At the GGA-PBE level, MgZnInAl3O8 in Cm, No. 8 shows an energy of mixing from Mg2InAl3O8 and Zn2InAl3O8 in the Cm structure of -0.571 meV/atom.